First-principles data

## amorphous gallium zinc oxide with an atomic Ga:Zn ratio of 1:5, O atom (bonded to 4 Zn; 3.75 Å from the defect) at an O vacancy (charge 0; the missing O was bonded to 1 Ga and 2 Zn; nearest metals Zn at 1.6 Å, Zn at 1.6 Å, Ga at 2.4 Å, Zn at 2.7 Å and Zn at 2.8 Å)
r2SCAN meta-GGA results
remark: not checked against measurements; a learned potential made the glass; with the core hole its sign may differ
initial-state O 1s binding-energy shift (relative to its element's mean in the defect-free film): -0.32 eV
initial-state O 1s binding-energy shift (relative to the same atom without the defect): -0.03 eV

## amorphous In-Zn oxide (In:Zn = 5:1), O atom (bonded to 3 In; 2.86 Å from the defect) at an O vacancy (charge +2; the missing O was bonded to 3 In; nearest metals In at 2.5 Å, In at 2.6 Å, In at 2.6 Å, In at 3.4 Å and In at 3.4 Å)
r2SCAN meta-GGA results
remark: not checked against measurements; a learned potential made the glass; without the cell's charged background, about 0.2 eV higher per unit of positive charge; with the core hole its sign may differ
initial-state O 1s binding-energy shift (relative to its element's mean in the defect-free film): 0.14 eV
initial-state O 1s binding-energy shift (relative to the same atom without the defect): 0.36 eV

## amorphous indium gallium oxide with an atomic In:Ga ratio of 1:5, O atom (bonded to 1 In and 2 Ga; 2.96 Å from the defect) at an O vacancy holding one H (charge +1; as H on metal; the missing O was bonded to 3 Ga; nearest metals Ga at 1.9 Å, Ga at 2.1 Å, Ga at 2.4 Å, Ga at 3.4 Å and Ga at 3.6 Å)
r2SCAN meta-GGA results
remark: not checked against measurements; a learned potential made the glass; includes a lasting rearrangement of the glass; without the cell's charged background, about 0.2 eV higher per unit of positive charge; with the core hole its sign may differ
initial-state O 1s binding-energy shift (relative to its element's mean in the defect-free film): -0.11 eV
initial-state O 1s binding-energy shift (relative to the same atom without the defect): -0.12 eV

## amorphous In-Ga-Zn-O (In:Ga:Zn = 3:1:2), O atom (bonded to 3 In and 1 Zn; 3.24 Å from the defect) at interstitial H (charge +1; as a hydroxyl; nearest metals Zn at 2.4 Å, In at 2.5 Å, Zn at 2.7 Å, In at 2.8 Å and Ga at 2.8 Å)
r2SCAN meta-GGA results
remark: not checked against measurements; a learned potential made the glass; without the cell's charged background, about 0.2 eV higher per unit of positive charge; with the core hole its sign may differ
initial-state O 1s binding-energy shift (relative to its element's mean in the defect-free film): 0.35 eV
initial-state O 1s binding-energy shift (relative to the same atom without the defect): 0.30 eV